Calculated properties

## diamond cubic Si in Fd-3m, Au on Si's site next to B on Si's site, charge 0, spin 1, about C1 symmetry, nucleus: Si with 3 Si at 2.34 to 2.38 Å and 1 Au at 2.48 Å, 4.06 Å from the atom with the most spin
HSE06 hybrid DFT results
remark: the ground state is unsure; the isotropic part lacks core polarization
smallest-magnitude principal value of the ²⁹Si hyperfine tensor: -39.3 MHz
middle principal silicon-29 HFC value by magnitude: -40.1 MHz
²⁹Si HF tensor principal value Aii (largest in magnitude): -75.5 MHz

## zinc-blende SiGe, point defect Si_i, an ordered alloy, charge -1, spin 1/2, about C1 symmetry, nucleus: Si with 1 Si at 2.37 Å and 3 Ge at 2.41 to 2.42 Å, 2.92 Å from the atom with the most spin
HSE06 hybrid DFT results
remark: the state is in doubt; probably depends on the cell's size; the isotropic part lacks core polarization
smallest-magnitude principal value of the ²⁹Si hyperfine tensor: -121 MHz
middle principal silicon-29 HFC value by magnitude: -122 MHz
²⁹Si HF tensor principal value Aii (largest in magnitude): -130 MHz